Compound	Space group	Case	Functional	Volume [Å³/atom]
ordered In₀.₅Ga₀.₅Sb₀.₇₅P₀.₂₅	Cmm2, orthorhombic	1 + 1 superlattice	LDA	28.2
ordered Zn₀.₅Cd₀.₅S	Pmmn, orthorhombic	4 + 4 superlattice	PET-MAD-S 1.6 (machine-learned potential)	18.2